First-principles data

compound	symmetry	case	theory	E_surf [J m⁻²]
hexagonal ZnCaPH(112̄0)	No. 186	slab thickness = 7.9 Å	DFT-PBEsol	0.8